Lu-site Hf (Hf_{Lu}) in C-type Lu2Si2O7 (1 out of 6) was studied in MACE-MPA-0 (machine-learned potential), where its substitution energy equals 0.90 eV.

Within AM05, Al-site Ge (Ge_{Al}) in Y-Sc-Pt-Al compound YScPt4Al2 (space group P-6m2) (1 out of 8) (remark: doubtful: it includes the strain energy of another functional's geometry) is found to have a substitution energy of 0.65 eV.

Within DFT-PBEsol, Ni substituting for Cu in Sr2Pt4CuAl3 (space group P-4m2) (1 in 4) is found to have a substitution energy of 0.25 eV.

Ga-site W (W_{Ga}) in alpha-Ga2O3 (1 out of 16) was studied in DFT-PBEsol, where its substitution energy equals 3.22 eV.

Within DFT-r2SCAN, In substituting for Ag (site 6 of 6) in Ag2Cu (space group P3m1) (1 in 24) is found to have a substitution energy of -0.17 eV.

Sb-site P (P_{Sb}) (site 2 of 3) in hexagonal Sb2Te (space group P-3m1) (1 out of 24) was studied in MACE-MPA-0 (machine-learned potential) (remark: doubtful: it includes the strain energy of another functional's geometry), where its substitution energy equals 0.89 eV.

Within DFT-PBEsol, Cd-site Zn (Zn_{Cd}) (site 3 of 4) in ordered CdSe0.5Te0.5 (space group Cm) (1 out of 16) is found to have a substitution energy of 0.00 eV.

Within DFT (LDA), Ga substituting for Si (site 1 of 2) in Ge3Si2C (space group P3m1) (1 in 18) (remark: doubtful: it includes the strain energy of another functional's geometry) is found to have a substitution energy of 0.15 eV.

Y substituting for Pt in PtS (space group P42/mmc) (1 in 16) was studied in DFT-r2SCAN, where its substitution energy equals -2.75 eV.

W-site vanadium in Cr2Hf2WC5 (chromium hafnium tungsten carbide) (space group R-3m) (1 out of 4) was studied in DFT-PBEsol, where its substitution energy equals -1.32 eV.

P-site Te (Te_{P}) (next to 1 Si) in ZrSiP2 (space group P1) (1 out of 14) was studied in r2SCAN+SOC (remark: doubtful: it includes the strain energy of another functional's geometry), where its substitution energy equals 1.76 eV.

Within DFT-HSE06, Zn substituting for In (site 1 of 4) in RhIn5 (space group Pmma) (1 in 20) is found to have a substitution energy of 0.00 eV.

Ga-site In (In_{Ga}) in V-Rh-Ga compound V2RhGa (space group I4/mmm) (1 out of 8) was studied in vdW-DF-C09 (remark: doubtful: it includes the strain energy of another functional's geometry), where its substitution energy equals 1.36 eV.

Within DFT-HSE06, Mg-site Li (Li_{Mg}) (next to 12 Mg) in Mg-Sc-Ru compound Mg3Sc2Ru (space group P4/mmm) (1 out of 27) is found to have a substitution energy of -0.08 eV.

Within DFT (LDA), Cu-site Pd (Pd_{Cu}) (next to 5 Al, 2 Cu and 3 Pt) in Pt-Cu-Al compound Pt2Cu3Al4 (space group P2/m) (1 out of 12) (remark: doubtful: it includes the strain energy of another functional's geometry) is found to have a substitution energy of -1.15 eV.

Ag-site Co (Co_{Ag}) in Ag2IrF6 (silver iridium fluoride) (space group P-31m) (1 out of 6) was studied in DFT (LDA) (remark: doubtful: it includes the strain energy of another functional's geometry), where its substitution energy equals -0.74 eV.

Within DFT-r2SCAN, Sn-site Se (Se_{Sn}) in ordered chalcopyrite ZnSnP2 (1 out of 10) is found to have a substitution energy of 2.56 eV.

Within SevenNet-l3i5 (machine-learned potential), Bi-site Pb (Pb_{Bi}) in Na-Bi compound NaBi2 (space group Fd-3m) (1 out of 16) is found to have a substitution energy of -0.06 eV.

Within DFT-r2SCAN, Sn substituting for Zr in ZrTa2NbN4 (space group P4mm) (1 in 4) is found to have a substitution energy of 6.50 eV.

B-site In (In_{B}) (3-fold site) in α-LaB3O6 (1 out of 12) was studied in r2SCAN+D4 (remark: doubtful: the cell isn't fully relaxed), where its substitution energy equals 4.15 eV.

Pd-site Bi (Bi_{Pd}) in L12 VPd3 (1 out of 24) was studied in MACE-MPA-0 (machine-learned potential), where its substitution energy equals 1.06 eV.

Within HSE06+D3(BJ), Sb-site Pb (Pb_{Sb}) (3-fold site) in stibnite (Sb2S3) (1 out of 16) (remark: doubtful: it includes the strain energy of another functional's geometry) is found to have a substitution energy of 0.44 eV.

Within DFT-HSE06, Zr-site Re (Re_{Zr}) in tetragonal ZrO2 (1 out of 16) is found to have a substitution energy of 8.27 eV.

Ga-site Cd (Cd_{Ga}) (site 4 of 4) in Ga4Al2BP7 (space group R3m) (1 out of 16) was studied in PET-OMat-S (machine-learned potential), where its substitution energy equals 1.61 eV.